DFT results

Within r²SCAN+D4, Ac₂Ge₂Te [R3̄m, #166] is found to have a volume of 30.4 Å³ per atom. CaNiPd₃O₈ [R3̄m, #166] was studied in r2SCAN, where its magnetic moment equals 0.00 μB per atom. A (102)-oriented surface of BeGeAs₂ [I4̄2d, #122] was studied in r²SCAN+rVV10, where its surface energy equals 1.12 J/m². Within r²SCAN+rVV10, La₄O [Pm3̄m, #221] is found to have a volume of 27.6 Å³ per atom. Within Boltzmann equation in the hybrid HSE06, Ruddlesden–Popper Ba₃Zr₂O₇ (temperature: 300) is found to have a mean lattice thermal conductivity at 300 K by the Boltzmann equation in HSE06 of 2.97 W/(m K), a lattice thermal conductivity in its worst direction at 300 K by the Boltzmann equation in HSE06 of 1.87 W/(m K), a ratio of the best direction's lattice thermal conductivity to the worst's at 300 K by the Boltzmann equation in HSE06 of 1.89, a mean width of the phonons, as a share of their frequency, at 300 K by the Boltzmann equation in HSE06 of 4.90 % and a share of the lattice thermal conductivity that is tunnelling between modes at 300 K by the Boltzmann equation in HSE06 of 14.91 %. PtGeSe [Pca2₁, #29] was studied in strained cells' stresses (r²SCAN+rVV10), where its longitudinal modulus, as AMSET was given it equals 246 GPa. Within MPB, on r²SCAN with the gap of HSE06, monoclinic wolframite ScNbO₄ is found to have a least pitch of two waveguides at 450 nm of 629 nm. Cd₃Ta₆O₁₁ [P3̄m1, #164] was studied in r2SCAN, where its electronic permittivity by r2SCAN equals 9.89. Zr₆CuBi₂ [P6̄2m, #189] was studied in r2SCAN, where its ratio of the second-greatest to the greatest of the three principal plasma energies equals 0.41, its share of sunlight that a flat surface absorbs equals 47 %, its transmittance of daylight through a film 200 nm thick equals 0.00 %, its plasmonic quality −ε1/ε2 at 555 nm equals 0.00, its reflectance at 555 nm equals 51 % and its contrast of the reflectance between polarisations at 555 nm equals 2 points. Within r²SCAN+rVV10, a (211)-oriented surface of zinc-blende MgSe is found to have a surface energy of 0.80 J/m². AgNiF₆ [P1̄, #2] was studied in r2SCAN, where its shear modulus equals 19 GPa and its Young's modulus equals 50 GPa. Within r²SCAN+rVV10, Sb₅Se₈ [F4̄3m, #216] is found to have a volume of 31.1 Å³ per atom. Within r2SCAN, CdSc₂O₄ [Fd3̄m, #227] is found to have a static dielectric constant of 15.3. Within first-order quasi-harmonic phonons in HSE06 (with r²SCAN's k-mesh correction), MgZrO₃ [R3̄, #148] is found to have a thermal expansion along b at 300 K by HSE06 of 7.4 10⁻⁶/K, a thermal expansion along c at 300 K by HSE06 of 11.0 10⁻⁶/K, a lowest thermal expansion in any direction at 300 K by HSE06 of 7.4 10⁻⁶/K and a highest thermal expansion in any direction at 300 K by HSE06 of 11.0 10⁻⁶/K. Within HSE06, AgZnGaTe₃ [Cm, #8] is found to have a complexity factor of the electrons in HSE06 of 0.9, an electron mass in HSE06, in the lightest direction of 0.09 mₑ, an electron mass in HSE06, in the heaviest direction of 0.16 mₑ, a least vertical distance from the electrons' band to the next, near its edge, in HSE06 of 1.3 eV, an assured complexity factor of the electrons in HSE06 of 0.9 and an assured density-of-states mass of the electrons in HSE06 of 0.11 mₑ. Li₂In₅ [P4/mbm, #127] was studied in r2SCAN, where its phonon-limited resistivity at 300 K along the best direction in r2SCAN equals 17.56 μΩ cm. Within r²SCAN+U, CaV3O8 [C2/m] is found to have a shear modulus of 41 GPa and a Young's modulus of 102 GPa. A (101̄)-oriented surface of X2-Sc₂SiO₅ was studied in r²SCAN+rVV10, where its surface energy equals 1.19 J/m². LuTaO₄ [P2/c, #13] was studied in HSE06, where its magnetic moment equals 0.00 μB per atom. Ga₄As₂O₉ [Pbam, #55] (temperature: 300, mass of: Ga, mass: 27.0) was studied in Boltzmann equation in r²SCAN, with Ga's mass set to 27, where its mean lattice thermal conductivity at 300 K by the Boltzmann equation in r2SCAN, with one element's mass changed equals 5.99 W/(m K), its lattice thermal conductivity in its best direction at 300 K by the Boltzmann equation in r2SCAN, with one element's mass changed equals 7.54 W/(m K), its lattice thermal conductivity in its worst direction at 300 K by the Boltzmann equation in r2SCAN, with one element's mass changed equals 4.94 W/(m K), its ratio of the best direction's lattice thermal conductivity to the worst's at 300 K by the Boltzmann equation in r2SCAN, with one element's mass changed equals 1.53, its mean lattice thermal conductivity with one isotope of each element at 300 K by the Boltzmann equation in r2SCAN, with one element's mass changed equals 6.03 W/(m K) and its mean width of the phonons, as a share of their frequency, at 300 K by the Boltzmann equation in r2SCAN, with one element's mass changed equals 2.88 %. Within r2SCAN, Tb₄C₂N [C2/m, #12] (remark: 4f moments left out; the magnetic order is undecided) is found to have a largest atomic moment of 0.04 μB, a magnetisation of 0.09 T and a size of the spin polarisation at Fermi level of 71 %. Within derived from AMSET without the carriers' screening of phonons (r²SCAN's bands fitted to HSE06's, with spin-orbit coupling), and from the phonons' Boltzmann equation (r²SCAN), HgBeSe2 [I-42d] is found to have a peak figure of merit with electrons at 600 K for the lattice scaled from 300 K of 0.221. Within r²SCAN+rVV10, the (0001) surface of Bi4Al2S9 [P-3c1] is found to have a surface energy of 0.31 J/m². A (001)-oriented surface of PrBi₂O₄Br [P4/mmm, #123] was studied in r²SCAN+rVV10 (remark: may be polar), where its surface energy equals 1.08 J/m². Within PBEsol, MoMn₂B₄ [Immm, #71] is found to have a mean spin polarisation of a current that phonons alone scatter of 33 %, a largest spin polarisation along any direction of a current that phonons alone scatter of 46 %, a size of the mean spin polarisation of a current that phonons alone scatter of 33 % and a phonon-limited resistivity at 300 K along the best direction of 11.41 μΩ cm. In₄SbS₈ [F4̄3m, #216] was studied in r²SCAN+rVV10, where its shear modulus equals 7 GPa and its Young's modulus equals 21 GPa. La₆Ge₂AsTe₃ [C2/m, #12] was studied in r²SCAN+rVV10, where its volume equals 32.2 Å³ per atom. A (130)-oriented surface of Ti₃SiO [Cmcm, #63] was studied in r2SCAN, where its work function equals 3.89 eV. A (101)-oriented surface of Cu₂CdO₄ [I4₁/a, #88] was studied in r²SCAN+U+rVV10 (remark: may be polar), where its surface energy equals 1.78 J/m². Within r2SCAN, the (10-1) surface of V13Re2 [P-1] is found to have a surface energy of 2.90 J/m². Within r2SCAN, tetragonal zircon BiVO₄ is found to have a theoretical band gap of 2.88 eV. Fe7Co [R-3m] was studied in Meep, on r²SCAN, where its wire-grid extinction ratio at 193 nm equals 6.3 dB and its wire-grid transmittance at 193 nm equals 21 %.